{"compound": "gaseous SbH2Me⁺", "system": "doublet, cation of: dihydrido(methyl)antimony", "method": "ωB97X-D3(BJ)", "Sb-H distance (center to ligand) [Å]": 1.674, "Sb-C distance [Å]": 2.106, "C-Sb-H angle [degrees]": 111, "H-Sb-H angle [degrees]": 107}